At the RPBE level, Rh grain-boundary diffusion in the (10-11)[1-210] symmetric tilt GB of HCP Ru (remark: the same calculation in r2SCAN missed its lab check) shows a migration barrier of the pair of substitutional Rh and a vacancy on Ru sites (along [1-210]) of 1.78 eV and a migration barrier of the pair of substitutional Rh and a vacancy on Ru sites (along [10-1-2]) of 2.31 eV.